First-principles data

According to PBEsol, KAs₄O₆Cl in #191 (remark: without LO-TO splitting) has a highest zone-center phonon of 795 cm⁻¹.
According to optB88-vdW, CsRbH2 in R3m (remark: without LO-TO splitting) has a highest zone-center phonon of 761 cm⁻¹.
At the r2SCAN level, Nb₆Cu₃Ag in #38 (biaxially strained by -2.25% in the (010) plane) (remark: without LO-TO splitting) shows a highest zone-center phonon of 263 cm⁻¹.
At the r2SCAN+D3(BJ)-ATM level, SrInGaSnO₆ in #146 (remark: without LO-TO splitting) shows a highest zone-center phonon of 672 cm⁻¹.
According to PBEsol, HfTiMoPd in F-43m (remark: without LO-TO splitting) has a highest zone-center phonon of 232 cm⁻¹.
According to PBEsol, Pb₂Fe₂OS₂F₂ in #139 (biaxially strained by -2% in the (001) plane) (remark: without LO-TO splitting) has a highest zone-center phonon of 601 cm⁻¹.
At the r2SCAN level, stannite Cu2ZnGeS4 in I-42m (+0.8% uniaxial strain along [001]) (remark: without LO-TO splitting) shows a highest zone-center phonon of 372 cm⁻¹.
According to r2SCAN, Ag₂Zn₂AlGaSe₆ in #1 (remark: without LO-TO splitting) has a highest zone-center phonon of 379 cm⁻¹.
At the PET-OMat-S (machine-learned potential) level, Cs₂IrClBr₅ in #107 (remark: without LO-TO splitting) shows a highest zone-center phonon of 287 cm⁻¹.
According to rVV10, ordered Sn₃Te₀.₅Se₁.₅ in #38 (remark: without LO-TO splitting) has a highest zone-center phonon of 149 cm⁻¹.
According to PBEsol, InAl3P2As2 in Amm2 (+3.6% uniaxial strain along [100]) (remark: without LO-TO splitting) has a highest zone-center phonon of 393 cm⁻¹.
At the MACE-MPA-0 (machine-learned potential) level, Bi₂O₂Te (bismuth oxytelluride) in #139 (biaxially strained by -0.8% in the (001) plane) (remark: without LO-TO splitting) shows a highest zone-center phonon of 407 cm⁻¹.